Crystal; System; Functional; Remark; Result
polar o-phase (Pca21) ZrO2 (111) film with 3 layers of metal ions and vacuum on both sides; polar along c, each face carrying 4 H2O per 46 Å² cell, with 1 H⁺ fewer on the positive face and 1 more on the negative face; r2SCAN+rVV10; not checked against measurements; "spacing between cation layers 1 and 2 (counted from the polarization's positive face) 2.949 Å; spacing between cation layers 2 and 3 (counted from the polarization's positive face) 2.955 Å"
polar o-phase (Pca21) HfO2 (011) film with 16 layers of metal ions and vacuum on both sides; bulk polarization along c, pristine surfaces, named by the polarization of the unrelaxed slab; r2SCAN+rVV10; "not checked against measurements; the film left that phase as it relaxed, and what it became depends on the search; the phase may yet survive in DFT; a lower form may have been missed"; "spacing between cation layers 1 and 2 (counted from the polarization's positive face) 1.131 Å; spacing between cation layers 2 and 3 (counted from the polarization's positive face) 2.490 Å; spacing between cation layers 3 and 4 (counted from the polarization's positive face) 1.282 Å; spacing between cation layers 4 and 5 (counted from the polarization's positive face) 2.368 Å; spacing between cation layers 5 and 6 (counted from the polarization's positive face) 1.334 Å; spacing between cation layers 6 and 7 (counted from the polarization's positive face) 2.332 Å"